Formula	Symmetry	Functional	Colour CIELAB (L*)	Colour CIELAB (a*)	Colour CIELAB (b*)	Colour CIELAB (C*)
La2In3Al2	C2/m, monoclinic	r²SCAN	82	-1	0.00	1
Sc2MgRuC	P4/mmm, tetragonal	r²SCAN	77	1	2	3
La3Y2Mg	P4/mmm	r²SCAN	81	1	-1	1
Hf3Ru3GeAs2	P-62m, hexagonal	r²SCAN	77	2	2	3
La2PdAl3	R-3m, rhombohedral	r²SCAN	83	0.00	1	1
TiNiP	P-62m, hexagonal	r²SCAN	74	1	-4	4
ZrCuAs2	I4/mmm, tetragonal	r²SCAN	79	0.00	3	3
ZrRh2Al5	I4/mmm	r²SCAN	76	2	-1	2
CaNiZn11	C2/m, monoclinic	r²SCAN	85	-2	0.00	2
Zr3AuO	Cmcm	r²SCAN	80	-2	4	4
AlTiN2	P4/mmm, tetragonal	r²SCAN	56	48	26	55
MnPt3	P63/mmc	r²SCAN	81	0.00	3	3